Calculated properties

Task: estimate the PBEsol result for wurtzite Al0.67Sc0.33N with 8.33% Y on the cation sublattice ((0001) film, +1% epitaxial strain, one Al28Sc16Y4N48 SQS supercell) (remark: the same calculation in r2SCAN+rVV10 missed its lab check).
Answer: ion-clamped dielectric constant perpendicular to c 5.71 and ε_∞,∥ 6.01